Simulation summary

β-silicon carbide, S substituting for C (S_C), 1×10²⁰ cm⁻³ of defects in the +2 charge state, neglecting phonon-carrier scattering | HSE06 (partly with r²SCAN force constants) + T-matrix and Boltzmann transport (remark: the same calculation in r2SCAN missed its lab check on dopants that give free carriers; the defect's scattering is probably a little low; may not be converged in the phonon mesh) | lattice contribution to the thermal conductivity at 200 K: 534 W m⁻¹ K⁻¹ | lattice contribution to the thermal conductivity at 400 K: 243 W m⁻¹ K⁻¹ | lattice contribution to the thermal conductivity at 600 K: 163 W m⁻¹ K⁻¹